Computed values

Crystal  Symmetry  System  Method  Remark  Result
monoclinic SnMoS$_{4}$  Cm, no. 8  two-dimensional structure, 2L  PBE+D3(BJ)  -  calculated band gap E$_{g}$ 0.00 eV
NaTaO3  Cmcm  (100) surface, 14.4 Å film  DFT (PBE)  -  specific surface energy 0.27 J/m2
orthorhombic PdNiGe$_{2}$  Pmn2$_{1}$, no. 31  -  DFT (PBE)  -  formation energy from the elements -0.34 eV atom⁻¹
cubic Yb$_{4}$SO$_{3}$  Pm$\bar{3}$m, no. 221  -  HSE06 hybrid DFT  4f levels left out  calculated band gap E$_{g}$ 3.95 eV
orthorhombic ordered Ta$_{0.5}$Nb$_{0.5}$As$_{0.5}$P$_{0.5}$(010) slab  Imm2, no. 44  8.5 Å slab  optB88-vdW  -  electron work function 4.52 eV
cubic yttrium(III) phosphide (YP)  Fm$\bar{3}$m, no. 225  (001)-oriented surface, 22.4 Å slab  DFT (PBE)  -  N(E) within ~0.2 eV of E$_{F}$ 0.098 states/eV per atom
orthorhombic FeCo$_{2}$Pt(110) slab  Pmmm, no. 47  8.4 Å slab  DFT (PBE)  doubtful: it includes the strain energy of another functional's geometry  specific surface energy 1.76 J/m2
rhombohedral aluminum(III) oxide (Al$_{2}$O$_{3}$)  R$\bar{3}$, no. 148  point defect $\mathrm{N_{O}}$, 1 in every 24 substituted  MACE-MPA-0 (machine-learned potential)  -  energy of substitution 5.15 eV
rhombohedral CdSnSb$_{2}$  R3m, no. 160  -  PET-OMAD-S (machine-learned potential)  -  G$_{Hill}$ 14.14 GPa; aggregate Young's modulus Y (VRH) 38.08 GPa; C$_{11}$ 65.76 GPa; C$_{12}$ 38.90 GPa; C$_{13}$ 25.29 GPa; C$_{33}$ 63.18 GPa
monoclinic Cs$_{4}$As$_{3}$Cl$_{3}$  Cm, no. 8  -  r2SCAN meta-GGA  -  formation energy from the elements -1.26 eV atom⁻¹
orthorhombic Sn$_{5}$ZnO$_{6}$  Pmm2, no. 25  two-dimensional structure, 2L  DFT-LDA  doubtful  valence band maximum below the vacuum level 4.43 eV
monoclinic Fe$_{2}$SbAsS$_{2}$(010) slab  Pc, no. 7  11.6 Å slab  DFT-LDA  doubtful  valence band maximum below the vacuum level 4.91 eV
orthorhombic TiNbGe$_{2}$(010) slab  Cmmm, no. 65  7.0 Å slab  DFT (PBE)  -  electron work function 3.66 eV
orthorhombic CaCdZn(010) slab  Ima2, no. 46  8.0 Å slab  DFT (PBE)  -  N(E) within ~0.2 eV of E$_{F}$ 0.725 states/eV per atom
SnSi2Ge3  Imm2  (010) surface, 6.0 Å film, hydrogen-capped  HSE06@PBE  -  calculated band gap E$_{g}$ 1.69 eV
Ga2Al2P3As  Cm  (010) surface, 5.9 Å film  MACE-MPA-0 (machine-learned potential)  -  specific surface energy 0.67 J/m2
Fe$_{2}$Ni  -  (10$\bar{1}$0)-oriented slab, ~10 Å thick ({211} of the parent cubic lattice), outermost Fe replaced by Al  DFT-LDA  -  electron work function 4.43 eV
orthorhombic Fe$_{3}$CoNi$_{8}$  Cmmm, no. 65  point defect $\mathrm{V_{Ni}}$ (q = 0) (site 1 of 3), 24-atom supercell, elemental reference states  MACE-MPA-0 (machine-learned potential)  -  formation enthalpy 1.80 eV
BaCaTi2O6  Pmm2  -  DFT (PBE)  -  lattice parameter a 3.869 Å; cell parameter along the b axis 7.763 Å; c-axis length 4.374 Å
orthorhombic AuCu(100) slab  Pmmn, no. 59  5.6 Å slab  DFT (PBEsol)  -  average nearest-neighbor distance 2.523 Å; film thickness (nucleus to nucleus) 4.166 Å; minimum interatomic distance 2.491 Å
SnGe2SiO8  C2/m  neutral Sn-on-Ge antisite, 36-atom cell  DFT-LDA  -  average outward breathing displacement of the defect's nearest neighbours 0.115 Å; maximum host-atom displacement 0.139 Å
tetragonal magnesium thioindate (MgIn$_{2}$S$_{4}$)  I4$_{1}$/amd, no. 141  point defect $\mathrm{As_{S}}$, 1 in every 16 substituted  DFT (PBEsol)  -  lattice parameter a 7.585 Å; c-axis length 10.90 Å; ⟨d⟩ from the doped site to its 4 NNs 2.665 Å; per-atom volume change ΔV/V$_{0}$ 1.059 %
rhombohedral AuCu$_{4}$(10$\bar{1}$1) slab  R$\bar{3}$m, no. 166  9.2 Å slab  DFT-LDA  -  electron work function 5.12 eV
α-stannous sulfide(110) slab  -  3.8 Å slab  DFT-LDA  doubtful: it includes the strain energy of another functional's geometry  specific surface energy 0.40 J/m2
hexagonal HfZrVRe$_{3}$  P6$_{3}$mc, no. 186  -  TPSS  -  calculated band gap E$_{g}$ 0.00 eV
trigonal In$_{3}$As$_{2}$Sb(11$\bar{2}$0) slab  P3m1, no. 156  6.6 Å slab  PET-OMat-S (machine-learned potential)  -  specific surface energy 0.41 J/m2
Fe5CoNi4  P2/m  -  WC  -  N(E) within ~0.2 eV of E$_{F}$ 0.745 states/eV per atom; spin polarisation near the Fermi level -42.74 %; max. atomic spin moment m$_{s}$ 2.618 Bohr magnetons
Hg2ZnTe3  C2  In substituting for Hg, 1 in 8  DFT (PBE)  -  lattice parameter a 7.556 Å; cell parameter along the b axis 4.725 Å; c-axis length 10.47 Å; ⟨d⟩ from the doped site to its 2 NNs 2.901 Å; per-atom volume change ΔV/V$_{0}$ -1.384 %
orthorhombic Te$_{6}$O$_{11}$Br$_{2}$  Cmcm, no. 63  point defect $\mathrm{Al_{Te}}$ (3-fold site), 1 in every 12 substituted  r²SCAN+D3(BJ)  -  calculated width of the largest electronic gap close to E$_{F}$ 2.950 eV; calculated energy gap between occupied and unoccupied states 0.069 eV
rhombohedral BiSbSeTe$_{2}$  R3m, no. 160  -  optB86b-vdW  -  calculated energy gap between occupied and unoccupied states 0.188 eV
ZrTiN2  R-3m  neutral B interstitial, 32-atom cell  DFT (PBEsol)  -  N(E) within ~0.4 eV of E$_{F}$ 0.323 states/eV per atom
Ru$_{2}$Al$_{3}$  -  (001)-oriented slab, thickness ≈ 7 Å, Co substituted for the outermost Al  PW91  -  total magnetic moment per atom 1.08 μB/atom